DFT results

A tin dopant on a zinc site complexed with a hydrogen interstitial defect in zincite (zinc oxide) (charge +1, Cs symmetry) was studied in RPBE at r2SCAN's lattice, where its length of the defect's H-O bond equals 0.982 angstrom and its H···O distance from the defect H atom to the nearest acceptor it points toward equals 2.094 angstrom. Within HSE06 at r2SCAN's lattice, a silicon dopant on a hafnium site complexed with a hydrogen interstitial defect in m-hafnia (charge +1, C1 symmetry) is found to have a length of the defect's H-O bond of 0.982 angstrom, a H···O distance from the defect H atom to the nearest acceptor it points toward of 1.732 angstrom and a mean Si–O distance (defect Si to 3 O neighbours) of 1.635 angstrom. An aluminum dopant on a zirconium site complexed with a hydrogen interstitial defect in monoclinic zirconium dioxide (charge 0, C1 symmetry) was studied in RPBE at r2SCAN's lattice, where its H–O bond length at the defect (72-site supercell, single k-point) equals 0.978 angstrom, its hydrogen–oxygen contact distance to the closest acceptor in front of the defect's H (supercell of 72 sites, single-k-point sampling) equals 2.091 angstrom and its average distance between the defect Al and its 3 neighbouring O atoms in a supercell of 72 lattice sites sampled at a single k-point equals 1.918 angstrom. Within HSE06 at r2SCAN's lattice, a hafnium dopant on a silicon site complexed with a hydrogen interstitial defect in α-quartz silica (charge +1, C1 symmetry) (remark: further local modes may be missing) is found to have a length of the defect's H-O bond of 0.990 angstrom and a H···O distance from the defect H atom to the nearest acceptor it points toward of 1.895 angstrom.